Simulation summary

TiGeC2 in P63mc, (0001) in-plane biaxial strain of +1.6% / DFT-LDA / energy relative to the unstrained cell 7.021 meV/atom / mean in-plane stress, positive in tension 5.876 GPa
MnFe3 in P2/m / GGA-PBEsol / volume 10.7 Å³/atom
antifluorite Mg2Sn / r²SCAN / theoretical smallest direct gap 2.018 eV [observed: smallest direct gap 1.2 eV]
alpha-CsSnBr3 / GW (G0W0 from PBE) / theoretical band gap 1.18 eV